DFT results

SrMgSi (space group P4/nmm)
functional: PBE
crystal density: 2.99 g/cm^3
ΔE vs. competing phases: -78 meV atom⁻¹
crystal binding energy relative to isolated atoms: 2.96 eV atom⁻¹
total DOS at the Fermi energy: 0.06 per eV per atom